[HSE06+BSE] Ca1 Cl4 Zn1 (I41/a): refractive index at 589 nm with excitons = 1.961
[DFT (LDA)] RbKAgP (P21/m), neutral Li interstitial, 32-atom cell, from the pure elements (remark: doubtful: it includes the strain energy of another functional's geometry): formation energy = 1.0 eV
[DFT-PBEsol] S6 Se2 Sn3 Ti1 (C2), neutral S-on-Sn antisite (SSn) (next to 4 S and 2 Se), calculated in a cell of 24 atoms: computed widest gap near the Fermi level = 0.295 eV, computed gap between filled and empty levels = 0.295 eV
[DFT (r2SCAN)] Al1 Ga2 Mg2 S6 Se2 V1 (Cm): net magnetic moment = 0.1 μB/atom
[DFT-PBEsol] Al4 Cu1 Ti1 (I4/mmm), Ag replacing Cu (AgCu), 1 in every 4 substituted: substitution energy = 0.3 eV
[SOGGA11] Cu2 Pt7 (P-31m): density of states within about 0.4 eV of the Fermi level = 1.178 states/eV per atom
[N12] Sn2Si4GeC (Pm): density of states within about 0.4 eV of the Fermi level = 0.143 states/eV per atom, energy of mixing from Sn2Ge5C and Sn2Si5C in the Pm structure = -4.231 meV/atom
[DFT (LDA)] alpha-quartz GeO2 (P3121), Ni substituting for Ge, 16.7% Ni: net spin moment of the cell = 4 μB, largest spin moment on one atom = 1.989 μB